Calculated properties

Calculations on P on the Al site in AlN (charge +1, spin 1/2, about Cs symmetry, nucleus: Al with 4 N at 1.87 to 1.98 Å, 2.86 Å from the atom with the most spin, mean of 2 alike) with DD-PBE0 on HSE06 geometries (remark: this charge is never the stable one) yield an aluminum-27 nuclear quadrupole coupling eQV_zz/h of 4.99 MHz and a Voronoi spin population of the atom of 0.049 electrons. With HSE06 hybrid DFT, we obtain for Si on Al's site next to a vacancy of Al in alpha-Al2O3 (space group R-3c) (charge +1, spin 3/2, about C3 symmetry, nucleus: Al with 6 O at 1.85 to 1.96 Å, 4.0 Å from the atom with the most spin, mean of 3 alike) (remark: the ground state is unsure) an aluminum-27 nuclear quadrupole coupling eQV_zz/h of 3.19 MHz, an asymmetry parameter η of 0.62, a Voronoi spin population of the atom of 0.006 electrons, a net s-electron spin within the atom's projector augmented-wave sphere of 0.001 electrons, a p contribution to the site's PAW-sphere spin magnetisation of 0.003 electrons and an integrated d spin density inside the atomic PAW sphere of 0.002 electrons.